Simulation summary

Q: What does HSE06+D3 give for Cu2SnTeSe2 (space group Cmc21)?
A: The theoretical least direct gap is 0.72 eV, the density is 6.13 g/cm³ and the energy above competing phases is 23 meV/atom.

Task: estimate the DFT-HSE06 result for Cu2MgIn2S5 (space group Cm).
Answer: theoretical least direct gap 1.26 eV

Task: estimate the HSEsol result for Ag2BeSiTe4 (space group I-4).
Answer: theoretical least direct gap 1.90 eV, density 5.84 g/cm³ and energy above competing phases -13 meV/atom

Task: estimate the DFT-HSE06 result for Y2ZrO5 (space group C2/m).
Answer: theoretical least direct gap 5.20 eV

Task: estimate the DFT-HSE06 result for K2AgP (space group Cmcm).
Answer: theoretical least direct gap 1.94 eV, theoretical band gap with spin-orbit coupling 1.81 eV, density 3.14 g/cm³ and energy above competing phases -40 meV/atom

Measurements on CdS0.8Te0.2 (alloy, wurtzite, P63mc) find an optical gap of 2.0 eV (film, direct allowed transition, optical transmission).
Q: What does DFT-HSE06 give for Cd5TeS4 (space group I-4m2)?
A: The theoretical least direct gap is 1.38 eV, the density is 4.98 g/cm³ and the energy above competing phases is 25 meV/atom.

Q: What does DFT-HSE06 give for W3As2O12 (space group P21/c)?
A: The theoretical least direct gap is 4.80 eV, the theoretical band gap with spin-orbit coupling is 4.72 eV, the density is 5.86 g/cm³ and the energy above competing phases is 126 meV/atom.

Task: estimate the r²SCAN0 result for Ba4ZrO6 (space group R-3c).
Answer: theoretical least direct gap 5.52 eV, density 6.12 g/cm³ and energy above competing phases 57 meV/atom

Q: What does DFT-HSE06 give for RbAgHfTe3 (space group P21/m)?
A: The theoretical least direct gap is 0.85 eV.

Q: What does DFT-r2SCAN give for Zn4O3S (space group I-42m)?
A: The theoretical least direct gap is 1.33 eV.

Task: estimate the DFT-HSE06 result for BiCd4O(BO3)3 (space group Cm).
Answer: theoretical least direct gap 4.17 eV, density 6.39 g/cm³ and energy above competing phases 7 meV/atom

Task: estimate the DFT-HSE06 result for zirconium orthogermanate (space group Cmmm).
Answer: theoretical least direct gap 3.07 eV